1. Ge3Te in P4/mmm, #123: MACE-MPA-0 (machine-learned potential) shear modulus (Hill average) 28.91 GPa, Young's modulus (Hill average) 73.69 GPa, elastic constant C11 92.65 GPa, elastic constant C12 65.59 GPa, elastic constant C13 3.38 GPa, elastic constant C33 160.4 GPa
2. LaYBi in P4/nmm, #129: r2SCAN+SOC volume 33 Å³ per atom
3. TiTaVRh in F-43m, #216: MVS density of states within about 0.2 eV of the Fermi level 1.013 states/eV per atom, mean Fermi velocity 2.627 10⁵ m/s
4. TiMoGe2Si2 in C2, #5: HSEsol volume 14 Å³ per atom